Simulation summary

| formula | space group | system | method | remark | result |
|---|---|---|---|---|---|
| elementary step CH2C(O)CHCHCH* + * → CH2C(O)CHCCH* + H* on Mo(110) | - | - | r2SCAN+rVV10//rev-vdW-DF2 | the same calculation in rev-vdW-DF2 missed its lab check | energy barrier for the surface reaction from the adsorbed initial state 0.63 eV |
| InZr2C MAX phase | - | relaxed using the r2SCAN functional | LAK | - | vF (Fermi-surface average) 6.72 ×10⁵ m/s |
| Al(N(CH3)2)(Me-amd) adsorbed on Al/Co-terminated CoAl(110) | - | Me-amd: N,N'-dimethylacetamidinate | RPBE//rev-vdW-DF2 | the same calculation in rev-vdW-DF2 missed its lab check | formation energy referenced to solid Al and gas-phase CH4, NH3 and H2 5.45 eV |
| gas-phase dissociative ionization e⁻ + ZrF2(NMe2)2 → ZrF2(NMe2)⁺ + NMe2 + 2 e⁻ | - | - | PBE0-D3(BJ)//ωB97X-D3(BJ) | not checked against measurements | thermochemical onset at 0 K 10.30 eV |
| the reaction MoCp2(NH)* + H* → MoCp(NH)* + CpH* on Mo/N-terminated β-Mo2N(001) | - | - | r2SCAN+rVV10//rev-vdW-DF2 | the same calculation in rev-vdW-DF2 missed its lab check; the program warned about an electronic state; a lower path, on which other bonds change too, may exist | energy barrier measured from the isolated adsorbed reactants 1.52 eV |
| MoO2Cl2 adsorbed on Si(100)-(2×1), with one H on each dimer atom | - | coverage 0.85 per nm², intact | RPBE-D3//r2SCAN+rVV10 | not checked against measurements; at best metastable, as a reacted form is lower in r2SCAN+rVV10 | adsorption energy, negative when adsorption is favourable -0.44 eV |
| WSi2 | I4/mmm, No. 139 | (110) SF, fault vector 1/4[1-11], 3% compressive strain normal to the plane, including work against the constant stress | RPBE on r2SCAN geometries | the same calculation in r2SCAN missed its lab check | planar fault energy 347 mJ/m² |
| MgO | Fm-3m | Ag on Mg's site, charge -1, no free-carrier scattering, 1e20 defects/cm³ | PBEsol (partly with r2SCAN force constants) + T-matrix and Boltzmann transport | the same calculation in r2SCAN missed its lab check on dopants that give free carriers | κ_lat at room temperature with the defects modeled as pure mass disorder 44.2 W/(m K) |